Computed values

When the (100) surface of NpCuPO [P4/nmm] (5.6 Å film) is calculated with optPBE-vdW (remark: doubtful: it includes the strain energy of another functional's geometry), the E_surf is 1.54 J/m^2.

When TaGeSb (100) [P4/nmm] (11.1 Å slab) is calculated with HISS+SOC (remark: doubtful: it includes the strain energy of another functional's geometry), the E_surf is 1.68 J/m^2.

We ran GGA-PBEsol on Ta4In (100) [C2/m] (20.3 Å slab) and found that its E_surf is 3.44 J/m^2.

We ran MACE-MPA-0 (machine-learned potential) on TaNb5Mo6 (001) [Immm] (6.8 Å slab) and found that its E_surf is 2.55 J/m^2.

When Nb4Mo3Cr (110) [P4/mmm] (6.7 Å slab) is calculated with r2SCAN meta-GGA (remark: doubtful: it includes the strain energy of another functional's geometry), the E_surf is 2.63 J/m^2.

We ran r2SCAN meta-GGA on LaOsGe3 (100) [I4mm] (13.2 Å slab) and found that its E_surf is 1.23 J/m^2.

When ScInSe2 (11-20) [R-3m] (3.9 Å slab) is calculated with SevenNet-0 (machine-learned potential), the E_surf is 0.27 J/m^2.

When V4Pd (100) [Fmmm] (9.2 Å slab) is calculated with WC (remark: doubtful: it includes the strain energy of another functional's geometry), the E_surf is 2.71 J/m^2.

We ran PET-OMAD-S (machine-learned potential) on the (100) surface of Hf2Te [C2/m] (22.6 Å film) and found that its E_surf is 0.84 J/m^2.

When Cr3Ru (110) [P4/mmm] (8.0 Å slab) is calculated with r²SCAN+rVV10 (remark: doubtful: it includes the strain energy of another functional's geometry), the E_surf is 3.77 J/m^2.

When HfRhPdSn (110) [F-43m] (6.9 Å slab) is calculated with DFT-LDA (remark: doubtful: it includes the strain energy of another functional's geometry), the E_surf is 1.69 J/m^2.

When Sc2SbBi (010) [Pbcm] (3.6 Å slab) is calculated with r²SCAN+SOC (remark: doubtful: it includes the strain energy of another functional's geometry), the E_surf is 0.74 J/m^2.

We ran EAM (force field) on the (11-20) surface of Co3Cu2Al2 [R3m] (5.2 Å film) and found that its E_surf is 1.63 J/m^2.

When Y3ZnN (100) [Cmcm] (3.5 Å slab) is calculated with DFT-LDA (remark: doubtful: it includes the strain energy of another functional's geometry), the E_surf is 1.42 J/m^2.

When In5N3P2 (11-20) [R3m] (3.7 Å slab) is calculated with PET-OMat-S (machine-learned potential), the E_surf is 0.49 J/m^2.

When YbNi4P2 (001) [P42/mnm] (5.3 Å slab) is calculated with r²SCAN+rVV10 (remark: doubtful: it includes the strain energy of another functional's geometry), the E_surf is 2.16 J/m^2.

We ran HSE06 hybrid DFT on YbAuIn2 (001) [Cmcm] (15.0 Å slab) (remark: doubtful: it includes the strain energy of another functional's geometry) and found that its E_surf is 0.95 J/m^2.

When Ba2HfO4 (001) [I4/mmm] (20.0 Å slab) is calculated with rVV10 (remark: doubtful: it includes the strain energy of another functional's geometry), the E_surf is 0.73 J/m^2.

We ran rigid-ion Morse (force field) on LiGdO2 (001) [Pnma] (7.9 Å slab) and found that its E_surf is 1.73 J/m^2.

We ran HSEsol on Ta2Ni3Zn (10-10) [P63/mmc] (4.2 Å slab) (remark: doubtful: it includes the strain energy of another functional's geometry) and found that its E_surf is 2.71 J/m^2.

When Ag8Cu (010) [P-1] (9.7 Å slab) is calculated with EAM (force field), the E_surf is 1.04 J/m^2.

When Ni2Zn2Ge (10-10) [P-3m1] (3.4 Å slab) is calculated with HSE06 hybrid DFT (remark: doubtful: it includes the strain energy of another functional's geometry), the E_surf is 1.64 J/m^2.

We ran HSE12s on the (010) surface of Cu2GeTe3 [Imm2] (18.8 Å film) (remark: doubtful: it includes the strain energy of another functional's geometry) and found that its E_surf is 0.25 J/m^2.

When Pb4SnSSe4 (11-20) [R3m] (6.4 Å slab) is calculated with revTPSS (remark: doubtful: it includes the strain energy of another functional's geometry), the E_surf is 0.45 J/m^2.

We ran DFT-LDA on the (100) surface of Sc4AsTe3 [I4/mmm] (8.5 Å film) (remark: doubtful: it includes the strain energy of another functional's geometry) and found that its E_surf is 0.60 J/m^2.

When the (100) surface of Mg2Cd2ZnS5 [Imm2] (4.0 Å film) is calculated with r²SCAN+D3(BJ)-ATM, the E_surf is 0.57 J/m^2.

We ran r2SCAN meta-GGA on Sc2BiO2 (101) [I4/mmm] (7.0 Å slab) and found that its E_surf is 0.96 J/m^2.

When PdAgS4 (010) [P2/c] (7.7 Å slab) is calculated with GGA-PBEsol, the E_surf is 0.25 J/m^2.

When the (100) surface of Cd3Zn2S3Te2 [I-4m2] (8.4 Å film) is calculated with HSE06 hybrid DFT, the E_surf is 0.28 J/m^2.

We ran EAM (force field) on 4H hexagonal Ag (11-20) (4.3 Å slab) and found that its E_surf is 1.10 J/m^2. Measurements on Ag (Fm-3m) find a mean surface energy of 1.14 J/m² (crystal-vapour).

When HfCo2P2 (10-11) [P-3m1] (13.9 Å slab) is calculated with HISS (remark: doubtful: it includes the strain energy of another functional's geometry), the E_surf is 1.55 J/m^2.

When NbV5W4 (110) [P4/mmm] (6.5 Å slab) is calculated with MS-B86bl (remark: doubtful: it includes the strain energy of another functional's geometry), the E_surf is 3.02 J/m^2.